Simulation summary

| Crystal | Space group | Case | Method | Remark | Result | expt. |
|---|---|---|---|---|---|---|
| CuPt-ordered InGaAs<sub>2</sub> | R3m, rhombohedral | - | PET-OMAD-S (machine-learned potential) | - | wavenumber of the lowest-lying optical phonon at the Brillouin zone centre (negative if imaginary) 43.17 cm⁻¹ | - |
| FeSi-type OsSi | P2<sub>1</sub>3, cubic | +1% biaxial strain in the (111) plane | MACE-MPA-0 (machine-learned potential) | - | wavenumber of the lowest-lying optical phonon at the Brillouin zone centre (negative if imaginary) 97.54 cm⁻¹ | - |
| H<sub>2</sub>CdO<sub>2</sub> | - | two-dimensional (2D) nanosheet, +1% biaxial strain in its plane | PBEsol | - | wavenumber of the lowest-lying optical phonon at the Brillouin zone centre (negative if imaginary) 216.3 cm⁻¹ | - |
| β-Bi<sub>2</sub>Pd | - | +2.4% biaxial strain in the (001) plane, other dimensions held | LDA | - | wavenumber of the lowest-lying optical phonon at the Brillouin zone centre (negative if imaginary) 42.63 cm⁻¹ | - |
| AlNbO4 | Pbcn | -1.2% biaxial strain in the (001) plane | r2SCAN | - | wavenumber of the lowest-lying optical phonon at the Brillouin zone centre (negative if imaginary) 93.24 cm⁻¹; orientationally averaged electronic relative permittivity ε<sub>r</sub>,∞ 5.017; isotropically averaged refractive index n(λ → ∞) 2.240 | - |
| Li<sub>2</sub>AgF<sub>3</sub> | P6<sub>3</sub>/mcm, hexagonal | - | PET-MAD-S 1.6 (machine-learned potential) | - | wavenumber of the lowest-lying optical phonon at the Brillouin zone centre (negative if imaginary) 45.45 cm⁻¹ | - |
| 1T-TiTe<sub>2</sub> | P-3m1, trigonal | - | LDA | - | wavenumber of the lowest-lying optical phonon at the Brillouin zone centre (negative if imaginary) 103.5 cm⁻¹ | - |
| Si<sub>5</sub>C<sub>3</sub> | P-43m, cubic | - | PET-MAD-S 1.6 (machine-learned potential) | - | wavenumber of the lowest-lying optical phonon at the Brillouin zone centre (negative if imaginary) 277.4 cm⁻¹ | - |
| Zn<sub>3</sub>Au<sub>3</sub>GaSb | R3m, rhombohedral | - | MACE-MPA-0 (machine-learned potential) | - | wavenumber of the lowest-lying optical phonon at the Brillouin zone centre (negative if imaginary) 12.53 cm⁻¹ | - |
| L12 PdCo<sub>3</sub> | - | on the lattice of PdCu3 | PET-OMat-S (machine-learned potential) | - | wavenumber of the lowest-lying optical phonon at the Brillouin zone centre (negative if imaginary) 77.58 cm⁻¹ | - |
| MoAg | Cmmm, orthorhombic | -2% biaxial strain in the (100) plane | MACE-MPA-0 (machine-learned potential) | - | wavenumber of the lowest-lying optical phonon at the Brillouin zone centre (negative if imaginary) 93.84 cm⁻¹ | - |
| B<sub>2</sub>NAs | P-6m2, hexagonal | - | GFN1-xTB (tight binding) | doubtful: it relaxed to a cell whose proportions differ from the given one's by over 8% | wavenumber of the lowest-lying optical phonon at the Brillouin zone centre (negative if imaginary) -429.2 cm⁻¹ | - |
| Mg3Cd | Pm-3m | +1.6% uniaxial strain along [001] | PBEsol | - | wavenumber of the lowest-lying optical phonon at the Brillouin zone centre (negative if imaginary) 116.7 cm⁻¹ | - |
| Hg<sub>2</sub>H | P-3m1, trigonal | on the lattice of Ag2H | SevenNet-0 (machine-learned potential) | - | wavenumber of the lowest-lying optical phonon at the Brillouin zone centre (negative if imaginary) -1073 cm⁻¹ | - |
| PtPdNi2 | I4/mmm | - | EAM (force field) | - | wavenumber of the lowest-lying optical phonon at the Brillouin zone centre (negative if imaginary) 113.0 cm⁻¹ | - |
| Ta<sub>2</sub>TiVC<sub>4</sub> | P2/m, monoclinic | - | PET-OMAD-S (machine-learned potential) | - | wavenumber of the lowest-lying optical phonon at the Brillouin zone centre (negative if imaginary) 108.2 cm⁻¹ | - |
| SnSi<sub>3</sub> | P-4m2, tetragonal | - | r2SCAN | - | wavenumber of the lowest-lying optical phonon at the Brillouin zone centre (negative if imaginary) 107.0 cm⁻¹ | - |
| WMoS<sub>6</sub> | P4/mmm, tetragonal | - | PET-OMAD-S (machine-learned potential) | - | wavenumber of the lowest-lying optical phonon at the Brillouin zone centre (negative if imaginary) -44.97 cm⁻¹ | - |
| SnGeSeTe | R3m, rhombohedral | - | optB88-vdW | - | wavenumber of the lowest-lying optical phonon at the Brillouin zone centre (negative if imaginary) 56.83 cm⁻¹ | - |
| 3C-SiC | - | -2.4% uniaxial strain along [001] | EDIP (force field) | - | wavenumber of the lowest-lying optical phonon at the Brillouin zone centre (negative if imaginary) 1078 cm⁻¹ | - |
| Föppl-structure LiO | - | +1% uniaxial strain along [11-20] | PBEsol | - | wavenumber of the lowest-lying optical phonon at the Brillouin zone centre (negative if imaginary) 131.8 cm⁻¹; orientationally averaged electronic relative permittivity ε<sub>r</sub>,∞ 3.205; isotropically averaged refractive index n(λ → ∞) 1.790 | - |
| MgAl2O4 spinel | Fd-3m | - | PBEsol | - | wavenumber of the lowest-lying optical phonon at the Brillouin zone centre (negative if imaginary) 254.4 cm⁻¹; orientationally averaged electronic relative permittivity ε<sub>r</sub>,∞ 3.084; isotropically averaged refractive index n(λ → ∞) 1.756; extraordinary minus ordinary refractive index 0.000 | electronic permittivity = 3 (from n squared), refractive index = 1.72 (spinel, visible light) |
| Al<sub>2</sub>AsBi | P-4m2, tetragonal | - | SevenNet-0+D3(BJ) (machine-learned potential) | - | wavenumber of the lowest-lying optical phonon at the Brillouin zone centre (negative if imaginary) 74.13 cm⁻¹ | - |
| IrCu<sub>5</sub> | C2/m, monoclinic | - | SevenNet-0 (machine-learned potential) | - | wavenumber of the lowest-lying optical phonon at the Brillouin zone centre (negative if imaginary) 71.82 cm⁻¹ | - |